{"formula": "indium zinc oxide (amorphous, 1 In per 1 Zn)", "case": "14 O atoms (those within 4 Å of the defect) at an O vacancy holding one H (charge +1; as H on metal; the missing O was bonded to 1 In and 3 Zn; nearest metals Zn at 1.7 Å, In at 2.2 Å, Zn at 2.4 Å, Zn at 2.5 Å and In at 3.3 Å)", "xc": "r2SCAN meta-GGA", "remark": "not checked against measurements; a learned potential made the glass; without the cell's charged background, about 0.2 eV higher per unit of positive charge", "mean initial-state O 1s core-level shift (CLS) in binding energy vs. the same atoms without the defect [eV]": 0.05}
{"formula": "clean Cu(111)", "case": "reaction RuO4 → RuO3* + O* at a full inhibitor layer of acetylacetone (enol) (bound by Hacac → C5H7O2* + ½ H2; 2.7 per nm²), less one molecule per cell,, surface cell area 1.48 nm²", "xc": "r2SCAN+rVV10", "QTAIM charge of the reacting Ru atom at the transition state [e]": 1.45, "QTAIM charge of the reacting O atom at the transition state [e]": -1.04}
{"formula": "gaseous MgCl(NHtBu)⁺", "case": "doublet, cation of: (tert-butylamido)chloromagnesium", "xc": "ωB97X-D3(BJ)", "distance between the magnesium and chlorine atoms [Å]": 2.135, "distance between the magnesium and nitrogen atoms [Å]": 2.042, "Cl–Mg–N valence angle [deg]": 175}
{"formula": "α-quartz SiO2", "sg": "P3221", "case": "interstitial Ir, net spin 0 μB at charge -1 and 1 μB at charge -2, in a metastable form at charge -2", "xc": "r2SCAN meta-GGA", "remark": "one charge would lose its carrier to a band; such energies were too low in their lab check", "vertical absorption energy for exciting an electron from the defect at charge -2 to the conduction band [eV]": 1.35, "vertical transition energy for radiative hole capture, initial charge state -2 [eV]": 5.25}
{"formula": "Sc-doped layered hexagonal AlN (8.33% of cation sites, layers held flat)", "case": "Al44Sc4N48 SQS supercell, one configuration, coherent with wurtzite (0001) at +3% biaxial strain", "xc": "r2SCAN meta-GGA", "remark": "not checked against measurements", "lattice constant a [Å]": 3.240, "c-axis lattice parameter [Å]": 4.286}
{"formula": "cubic GaSb", "case": "Si replacing Ga (SiGa), charge state +1, free-carrier scattering neglected, defect concentration 1 × 10²⁰ cm⁻³", "xc": "PBEsol (partly with r2SCAN force constants) + T-matrix and Boltzmann transport", "remark": "the same calculation in r2SCAN missed its lab check on dopants that give free carriers; the defect's scattering is probably a little low; the host's gap nearly or wholly closes in this functional", "lattice thermal conductivity κL at 200 K [W/(m·K)]": 39.0, "lattice thermal conductivity κL at 400 K [W/(m·K)]": 18.2, "lattice thermal conductivity κL at 600 K [W/(m·K)]": 11.1}
{"formula": "elementary step Al(C2H5)Br2* + * → AlBr2* + C2H5* on Al-terminated Al3Ti(110)", "xc": "RPBE//rev-vdW-DF2", "activation energy from the adsorbed reactant [eV]": 0.43, "transition-state level on the energy profile, with the gas-phase reactant as zero [eV]": -0.49}
{"formula": "gaseous CH2FCH2⁻", "case": "singlet, in loosely held pieces, anion of: 2-fluoroethyl radical", "xc": "ωB97X-D3(BJ)", "d(C–C) [Å]": 1.331, "distance between the closest pair of carbon and hydrogen atoms [Å]": 1.088, "distance between the closest pair of carbon and fluorine atoms [Å]": 2.871}
{"formula": "hydroxylated m-HfO2(-111), OH_t = 2.3 nm⁻² and OH_br = 2.3 nm⁻² (t = terminal, br = bridging)", "case": "reaction O-H* + Mo(NtBu)2(NMe2)2 → O-Mo(NtBu)2(NMe2)* + HNMe2 (first ligand exchange), 1.31 nm² supercell", "xc": "r2SCAN+rVV10", "bond distance of the new Mo-O bond in the product state [Å]": 2.07}
{"formula": "clean TiN(100) surface", "case": "reaction SiH3(NSi2H6) → SiH3* + NSi2H6*, surface cell area 1.16 nm²", "xc": "RPBE//r2SCAN+rVV10", "remark": "r2SCAN+rVV10 missed its lab check on barriers; from a constrained structure, not a true saddle", "energy barrier with respect to the adsorbed state [eV]": 0.01, "transition-state energy relative to the separated reactants [eV]": 0.19}
{"formula": "clean Ru(0001)", "case": "tricarbonyl(trimethylenemethane)ruthenium adsorbed on a full inhibitor layer of C6H6 (bound by C6H6 → C6H6*; 2.5 per nm²), in-plane cell area 1.57 nm², pressure of the gas 10 Pa", "xc": "transition-state theory on optB88-vdW//r2SCAN+rVV10", "remark": "not checked against measurements; with estimated vibrations", "log10 θeq of the intact molecule at 250 °C, neglecting reactions": -8.5}
{"formula": "Ga1 In1 O4 Zn1", "sg": "P2/m, #10", "case": "Cr replacing Ga (CrGa), Ga and Zn ordered in rows, charge +2, spin 1/2, about Cs symmetry, nucleus: In with 6 O at 2.13 to 2.27 Å, 3.61 Å from the atom with the most spin, mean of 2 alike", "xc": "PBEsol on HSE06 geometries", "remark": "the isotropic part lacks core polarization", "isotropic hyperfine coupling constant a_iso for ¹¹⁵In [MHz]": 54.5, "anisotropic ¹¹⁵In hyperfine interaction constant b (A∥ = a + 2b) [MHz]": 3.32}
{"formula": "sp²-bonded a-BN", "case": "one Kr atom, at the migration bottleneck of one model cell, inside a ring containing 7 B and 7 N, centre 1.55 Å from the nearest atom of the guest-free glass, minimum guest–host distance 2.43 Å (Kr–B)", "xc": "r2SCAN+rVV10", "remark": "the glass is a bond-switching model; bonds of the glass change", "jump distance [Å]": 5.0, "maximum displacement of any glass atom between the initial and final states of the hop [Å]": 0.8, "single-jump Ea from the less stable side (coarser settings) [eV]": 0.84, "hopping barrier for that one jump from its deeper minimum, using coarser settings [eV]": 4.66}
{"formula": "HfB12", "sg": "Fm-3m", "case": "r2SCAN structure", "xc": "PBEsol + Boltzmann transport with a constant mean free path", "remark": "the same calculation in r2SCAN missed its lab check", "apparent Hall density at T = 295 K based on the magnitude of the average RH [×10²² cm⁻³]": 2.73, "295 K Hall mobility per nm of MFP [cm2/V·s]": 1.76}
{"formula": "Si-I", "case": "As interstitial (As_i), most favourable atomic arrangement for each defect charge", "xc": "HSE06 hybrid DFT", "acceptor level (-1/0) above Ev [eV]": 0.78, "d(ET − EV)/dp, 0/-1 level [meV/GPa]": -8, "d(EC − ET)/dp, 0/-1 level [meV/GPa]": -9}
{"formula": "clean Mo(110)", "case": "reaction Ru(EtCp)(dmpd) → C14H19Ru* + H* (by C-H scission; Ru(EtCp)(dmpd) = (2,4-dimethylpentadienyl)(ethylcyclopentadienyl)ruthenium), surface cell area 1.12 nm²", "xc": "r2SCAN+rVV10", "dTS(C–H) of the bond cleaved in the reaction [Å]": 1.51, "lower bound for the imaginary normal-mode frequency of the first-order saddle point [cm^-1]": 890, "zero-point energy correction to the transition-state energy relative to the separated reactants [eV]": -0.37}
{"formula": "short-circuited Pt/BaTiO3/Pt heterostructure (tetragonal P4mm film, all layers (001)-oriented)", "case": "21 cation planes thick, ending in TiO2, fcc Pt strained to fit the film, abrupt single-domain model, at the interface that the polarization points away from", "xc": "r2SCAN+rVV10", "remark": "not checked against measurements", "areal density of O(film)–Pt(electrode) contacts [per nm²]": 12.7, "shortest O(film)–Pt(electrode) distance [Å]": 2.11, "average O(film)–Pt(electrode) contact distance [Å]": 2.11, "areal density of Ti(film)–Pt(electrode) contacts [per nm²]": 25.4, "shortest Ti(film)–Pt(electrode) distance [Å]": 2.91, "average Ti(film)–Pt(electrode) contact distance [Å]": 2.91}
{"formula": "β-Si3N4(10-10) with 4.5 NH2 and 4.5 NH per nm²", "case": "reaction NH2* + HCOOH → O2CH* + NH3 (surface group's replacement), 1.32 nm² cell", "xc": "transition-state theory on ωB97M-V//r2SCAN+rVV10 with a CCSD(T) cluster correction", "remark": "not checked against measurements; a barrierless path may exist", "log10 of the gas-surface reaction rate in s⁻¹ per free site at a reactant gas pressure of 1 Torr and 100 °C": -3.3, "log10 of the gas-surface reaction rate in s⁻¹ per free site at a reactant gas pressure of 1 Torr and 200 °C": -2.4, "log10 of the gas-surface reaction rate in s⁻¹ per free site at a reactant gas pressure of 1 Torr and 300 °C": -1.9, "log10 of the gas-surface reaction rate in s⁻¹ per free site at a reactant gas pressure of 1 Torr and 400 °C": -1.5, "log10 of the rate constant in s⁻¹ from the adsorbed state at 100 °C": -2.4, "log10 of the rate constant in s⁻¹ from the adsorbed state at 200 °C": 0.7}
{"formula": "alpha-Al2O3", "sg": "R-3c, #167", "case": "Pb replacing Al (PbAl), defect charge of +1", "xc": "r2SCAN meta-GGA", "separation between the lead atom and each of its 3 nearest oxygen atoms [Å]": 2.03, "Pb–O stretching force constant for the 3 nearest O neighbors [eV/Å²]": 16.5, "distance from Pb to each of its 4th through 6th closest O neighbors [Å]": 2.19, "bond-stretching force constant k between Pb and its 4th through 6th closest O atoms [eV/Å²]": 6.8}
{"formula": "gas-phase dissociation PH2Me⁺ → PHMe + H⁺", "xc": "ωB97M-V//ωB97X-D3(BJ)", "remark": "not checked against measurements", "reaction energy for dissociation at 0 K [eV]": 7.94}
{"formula": "wurtzite AlN with O on 6.25% of the anion sites and compensating vacancies on 2.08% of the cation sites", "case": "(0001) film at -2% biaxial strain, Al47N45O3 cell, single domain", "xc": "GGA-PBEsol", "remark": "not checked against measurements", "elastic tensor component C11 [GPa]": 394, "elastic tensor component C12 [GPa]": 158, "elastic tensor component C13 [GPa]": 106, "elastic tensor component C33 [GPa]": 391, "elastic tensor component C44 [GPa]": 98}
{"formula": "Bi9I2", "sg": "P21/m", "case": "r2SCAN structure, axes b < a < c", "xc": "r2SCAN + Boltzmann transport with a constant mean free path", "remark": "this method missed its lab check; without dispersion, so weakly bound layers or chains may lie too far apart; the mean Hall coefficient's sign depends on the scattering that is assumed; so anisotropic that a polycrystal's value can lie far from the mean", "direction-averaged ordinary low-field Hall coefficient RH at 295 K (negative for electrons) [×10⁻¹⁰ m³/C]": 8.57}
{"formula": "reaction of the F⁻ anion with the silicon nitride model compound Si(NH2)F2-NH2 to break the Si–N bond under aqueous conditions", "case": "3 extra explicit H2O, [etchant] = 1 M, associative pathway", "xc": "ωB97M-V/C-PCM//B3LYP-D4", "remark": "this method missed its lab check", "free energy of the pre-reaction complex with respect to the isolated reactants at 25 °C [kJ mol⁻¹]": 42.8, "relative Gibbs energy of TS1 (Si-O formation, 25 °C, separated reactants taken as zero) [kJ mol⁻¹]": 43.3, "Gibbs free energy of the first intermediate (adduct) relative to the separated reactants at 25 °C [kJ mol⁻¹]": 31.7, "TS2 free energy vs. free reactants (2 H transfers, 25 °C) [kJ mol⁻¹]": 48.4, "Gibbs free energy of the second intermediate (adduct) relative to the separated reactants at 25 °C [kJ mol⁻¹]": 20.3, "Gibbs free energy of the third intermediate (adduct) relative to the separated reactants at 25 °C [kJ mol⁻¹]": -11.2}
{"formula": "production of NH2⁻ plus Ir(NH2) by dissociative attachment of a free electron to vapor-phase Ir(NH2)2", "xc": "PBE0-D3(BJ)//ωB97X-D3(BJ)", "remark": "not checked against measurements", "thermochemical threshold Eth(0 K) [eV]": 3.10}
{"formula": "bare Co(0001)", "case": "surface Co atom (bonded to 9 Co, and to O of the adsorbate; 0.1 Å above the adsorbate-free surface's top heavy atom; one of 4 alike) beside intact adsorbed MoO2Cl2, coverage 1.19 per nm²", "xc": "r2SCAN on r2SCAN+rVV10 geometries", "remark": "partly dissociated, with a bond stretched by over 18%; at best metastable, as a reacted form is lower", "ground-state Bader charge of Co [e]": 0.16, "QTAIM charge of Co in the presence of the core hole, including the hole's charge [e]": 0.03, "ground-state spin moment on the cobalt atom [Bohr magnetons]": 1.87, "local spin magnetic moment on Co in the core-hole state [Bohr magnetons]": 0.52}
{"formula": "*CH3N(C)CH2CCH2 → *CH3N(C)CH2CCH + *H over Ni(111)", "xc": "harmonic transition-state theory on rev-vdW-DF2", "remark": "this method missed its lab check on barriers", "log10 kf(200 °C) in s⁻¹": 11.4, "log10 kf(300 °C) in s⁻¹": 11.6, "log10 kf(400 °C) in s⁻¹": 11.8, "log10 kb (s⁻¹ per site, unit coverages) at 300 °C": 4.4}
{"formula": "Nb2GaC MAX phase", "case": "after r2SCAN structural relaxation", "xc": "r2SCAN+SOC", "mean Fermi velocity vF [×10⁵ m/s]": 5.63}
{"formula": "pseudomorphic Hf film on monolayer MoS2", "xc": "rev-vdW-DF2", "remark": "the same calculation in r2SCAN+rVV10 missed its lab check on wetting", "energy per atom to add ML 1, referenced to strain-free bulk metal (negative if wetting) [eV]": 0.95, "layer 2 addition energy per atom, relative to the equilibrium bulk metal [eV]": -0.25, "layer 3 addition energy per atom, relative to the equilibrium bulk metal [eV]": 0.02, "surface energy change Δγ at 1 ML, with the film metal referenced to its bulk [J/m²]": 1.76, "per-atom atomization energy of the first adsorbed monolayer, to free atoms and the bare substrate [eV]": 5.53}
{"formula": "cyclic surface species cyclo[CCCH2CCHCHCHCH] on the mixed aluminum/iridium-terminated IrAl(110) face", "xc": "optB88-vdW//rev-vdW-DF2", "remark": "the same calculation in rev-vdW-DF2 missed its lab check", "formation energy ΔEf with respect to gaseous CH4 and H2 [eV]": 9.71}
{"formula": "gas-phase dissociation PHMe2⁺ → PMe2 + H⁺", "xc": "ωB97M-V//ωB97X-D3(BJ)", "remark": "not checked against measurements", "reaction energy for dissociation at 0 K [eV]": 8.56}
{"formula": "amorphous oxide with a metal composition of In:Ga:Zn = 2:1:2", "case": "Ga atom (bonded to 4 O; to 5 O without the defect; 2.08 Å from the defect) at an O vacancy (charge +2; the missing O was bonded to 2 In, 1 Ga and 1 Zn; nearest metals Ga at 2.1 Å, Zn at 2.4 Å, In at 2.4 Å, In at 2.6 Å and Ga at 3.2 Å)", "xc": "r2SCAN meta-GGA", "remark": "not checked against measurements; a learned potential made the glass; without the cell's charged background, about 0.2 eV higher per unit of positive charge; with the core hole its sign may differ", "Ga 1s XPS binding energy shift (initial-state approximation) referenced to the mean of all Ga sites in the defect-free film [eV]": 0.39, "initial-state ΔBE(Ga 1s) vs. the same atom without the defect [eV]": 0.46}
{"formula": "the transition state of the gas-phase ligand exchange GeCl4 + Si2H6 → GeHCl3 + SiH3SiH2Cl", "case": "singlet path", "xc": "ωB97X-D3(BJ)", "length of the developing silicon–chlorine bond [Å]": 2.48, "MBO(Si···Cl) for the bond being formed": 0.51}